Computed values

Task: estimate the r2SCAN ΔSCF result for the O atom (of those within 4 Å) whose 1s level changes most at an O vacancy (charge +2) in amorphous In-Ga oxide (In:Ga = 3:1) (remark: not checked against measurements; a learned potential made the glass; without the cell's charged background, about 0.2 eV higher per unit of positive charge; some sites aren't minima in HSE06; some sites include a lasting rearrangement of the glass).
Answer: O 1s XPS binding energy shift from the oxygen average of the defect-free film, mean of the 6 sites coordinated to 3 In and 1 Ga 0.44 eV and O 1s XPS binding-energy shift from the element's average in the defect-free film (mean over the 8 sites 4-fold coordinated by In) 0.41 eV

Q: What does harmonic transition-state theory on optB88-vdW//rev-vdW-DF2 give for the reaction Hf(NH3)Cp2Cl2* → HfCp2Cl2* + NH3* on Hf/N-terminated HfN(100) (remark: the same calculation in rev-vdW-DF2 missed its lab check on barriers; only an estimate, as no saddle converged)?
A: The log10 of the forward rate coefficient in s⁻¹ at 200 °C is 11.9, the log10 of the forward rate coefficient in s⁻¹ at 300 °C is 12.3, the log10 of the forward rate coefficient in s⁻¹ at 400 °C is 12.6 and the lg(k_rev/s⁻¹) at 300 °C, site-normalised, unit coverages is 3.8.

Task: estimate the RPBE-D3//r2SCAN+rVV10 result for XeF2 on a Ge(100)-(2×1) slab whose dimers each hold one OH and one H, with all OH on the same side of the row (molecular adsorbate, areal density 0.78 nm⁻²) (remark: not checked against measurements; at best metastable, as a reacted form is lower in r2SCAN+rVV10).
Answer: adsorption energy, negative when adsorption is favourable -0.37 eV

Task: estimate the r2SCAN+rVV10 result for the HfSSe/HfSe2 heterobilayer (HfSSe on top, Se-Hf-S from the bottom) with the top layer slid 1/6 of the long cell diagonal from AbC CaB stacking (in-plane positions lettered from the bottom up, anions as capitals, layers strained to match, AbC AbC corresponds to 1/3) (remark: not checked against measurements).
Answer: total energy referenced to the AbC AbC stacking order 51.94 meV per unit cell, interlayer distance between facing atomic planes 3.484 Å and electrostatic potential difference (vacuum above minus vacuum below) 72.1 mV

Task: estimate the HSE06 on r2SCAN geometries result for a Ga atom (bonded to 4 O at 1.83 to 1.89 Å) (the lower in coupling of 2 such) in non-crystalline In–Ga–Zn oxide with [In]:[Ga]:[Zn] = 3:2:1 (sample 7, generated by quenching, no defect introduced) (remark: such values missed their lab check; a learned potential made the glass).
Answer: ⁷¹Ga quadrupole coupling constant (C_Q) -14.3 MHz

Task: estimate the r²SCAN result for a Zn atom (neighbours O at 1.92, 1.93, 2.05 and 2.12 Å; nearest metal Ga at 2.78 Å; 3.74 Å from the defect) at an O vacancy (charge +2; the missing O was bonded to 2 Ga and 2 Zn; nearest metals Ga at 1.9 Å, Zn at 2.4 Å, Ga at 2.4 Å, Zn at 2.5 Å and Zn at 3.6 Å) in non-crystalline In–Ga–Zn oxide with [In]:[Ga]:[Zn] = 2:1:3 (remark: not checked against measurements; a learned potential made the glass; includes a lasting rearrangement of the glass; without the cell's charged background, about 0.2 eV higher per unit of positive charge; with the core hole its sign may differ).
Answer: initial-state chemical shift of the Zn 1s binding energy from its mean in the defect-free film 0.32 eV and Zn 1s binding energy shift in the initial-state approximation, relative to the same atom without the defect 0.76 eV

Task: estimate the LDA on r2SCAN+rVV10 geometries result for a slab model of the orthorhombic Pca21 HfO2 (101) surface (free-standing, 8 cation layers) (polar axis along c, under +1.5% biaxial strain, 1 OH⁻ adsorbed on the positive surface and 1 H⁺ on the negative surface per 37 Å² cell) (remark: not checked against measurements; the bare film is only metastable).
Answer: energy of reaction of the pristine film with H2O, per charge pair formed on its faces (negative if exothermic) -3.079 eV

Task: estimate the r²SCAN result for an O vacancy near the interface in Hf0.5Zr0.5O2/SiO2/Si(001) (bottom Si(001)/a-SiO2 interface #4, 1.3 Å into the a-SiO2, site bonded to 2 Si) (remark: one site in one model; the same calculation in HSE06 missed its lab check).
Answer: disproportionation energy U_eff for 2 D^q → D^(q+1) + D^(q−1), q = +1 -1.20 eV

Q: What does r2SCAN-D4//ωB97X-D3(BJ) give for the homogeneous gas reaction in which Pt(CH2CHCH2)2 oxidatively adds CH3OH to afford PtH(CH2CHCH2)2(CH3O) (remark: the same calculation in ωB97M-V missed its lab check on transition metals' reaction enthalpies; a species has a lower, rearranged form)?
A: The heat of reaction ΔH at 298 K is 87.9 kJ/mol.

Q: What does optB88-vdW//rev-vdW-DF2 give for the reaction Ta(CH3OH)(CH3O)4(NH2)* → Ta(CH3O)4(NH2)* + CH3OH* on N-terminated ε-TaN(10-11) (remark: this method puts whole depositions too far uphill; a bond is so stretched that an adsorbate may be little more than its pieces)?
A: The reaction energy relative to isolated adsorbed species, without coadsorbate interactions is -1.23 eV.

Task: estimate the LAK on r2SCAN geometries result for an O atom (bonded to 4 Zn; 2.69 Å from the defect) at interstitial H (charge -1; as H on metal; nearest metals Zn at 1.6 Å, Zn at 1.9 Å, Zn at 2.1 Å, Zn at 3.0 Å and Zn at 3.1 Å) in amorphous In-Zn oxide (In:Zn = 1:5) (remark: such values missed their lab check; a learned potential made the glass; usually not the lowest form at this charge).
Answer: C_Q(¹⁷O) 2.22 MHz

Task: estimate the r²SCAN result for an In dangling-bond defect (two In–P back bonds, one In–O) in the interfacial region of Al2O3 on In-terminated InP(001) (0.5 Å into the InP from interface 1, the upper cation-terminated (001) face of InP against Al2O3, total charge 0, reaction: In• + HCl → In-Cl + H) (remark: one path at one site in one model; the released atom ends up bonded, not free; a higher saddle may be missing; not checked against measurements).
Answer: E_TS relative to neutral DB + HCl(g) 0.44 eV